Simulation summary

- SmPdAs (P6₃mc): DFT-r2SCAN interband contribution to ε2 at 3 eV 10, interband contribution to ε2 at 5 eV 8.6
- ScIrIn₂ (Cmcm): DFT-r2SCAN interband contribution to ε2 at 0.5 eV 46, interband contribution to ε2 at 0.75 eV 28, interband contribution to ε2 at 1 eV 17, interband contribution to ε2 at 1.25 eV 15, interband contribution to ε2 at 1.5 eV 19, interband contribution to ε2 at 2 eV 21
- ZrNiZn₂ (Cmcm): DFT-r2SCAN interband contribution to ε2 at 3 eV 13, interband contribution to ε2 at 5 eV 7.3
- ScPd₃In₂ (P3̄m1): DFT-r2SCAN interband contribution to ε2 at 0.5 eV 83, interband contribution to ε2 at 0.75 eV 36, interband contribution to ε2 at 1 eV 27, interband contribution to ε2 at 1.25 eV 17, interband contribution to ε2 at 1.5 eV 12, interband contribution to ε2 at 2 eV 9.4
- Sc₂AgIn (P4/mmm): DFT-r2SCAN interband contribution to ε2 at 3 eV 8.4, interband contribution to ε2 at 5 eV 11
- La₂PtCu₂ (C2/m): DFT-r2SCAN interband contribution to ε2 at 0.5 eV 89, interband contribution to ε2 at 0.75 eV 54, interband contribution to ε2 at 1 eV 35, interband contribution to ε2 at 1.25 eV 29, interband contribution to ε2 at 1.5 eV 23, interband contribution to ε2 at 2 eV 11
- La3Cu2Zn2P4 (P-3m1): DFT-r2SCAN interband contribution to ε2 at 3 eV 10, interband contribution to ε2 at 5 eV 11
- TiPd2CuAu (P21/m): DFT-r2SCAN interband contribution to ε2 at 3 eV 26, interband contribution to ε2 at 5 eV 5.9
- Sr2Pt4InSb3 (P-4m2): DFT-r2SCAN interband contribution to ε2 at 3 eV 6.8, interband contribution to ε2 at 5 eV 6.8
- La₆P₂TeSe₃ (C2/m): r2SCAN+rVV10 interband contribution to ε2 at 0.5 eV 48, interband contribution to ε2 at 0.75 eV 10, interband contribution to ε2 at 1 eV 3.8, interband contribution to ε2 at 1.25 eV 2.0, interband contribution to ε2 at 1.5 eV 1.3, interband contribution to ε2 at 2 eV 1.3
- Zn₁₂In (I4/mmm): DFT-r2SCAN interband contribution to ε2 at 0.5 eV 177, interband contribution to ε2 at 0.75 eV 105, interband contribution to ε2 at 1 eV 59, interband contribution to ε2 at 1.25 eV 63, interband contribution to ε2 at 1.5 eV 44, interband contribution to ε2 at 2 eV 18
- CaCu5-type ThCo₅: DFT-r2SCAN interband contribution to ε2 at 0.5 eV 84, interband contribution to ε2 at 0.75 eV 76, interband contribution to ε2 at 1 eV 46, interband contribution to ε2 at 1.25 eV 40, interband contribution to ε2 at 1.5 eV 32, interband contribution to ε2 at 2 eV 29